Compound	System	Theory	Remark	Relative energy (on-surface hydrogen taken as zero) [eV]
interstitial hydrogen in the subsurface region of stepped Rh(211)	H coverage 15.5 atoms/nm² (11 per cell), most weakly bound atom at its most stable subsurface site within 2.15 Å of the surface, the rest staying adsorbed	BEEF-vdW on rescaled rev-vdW-DF2 geometries	the same calculation in rev-vdW-DF2 missed its lab check on pure metals	0.51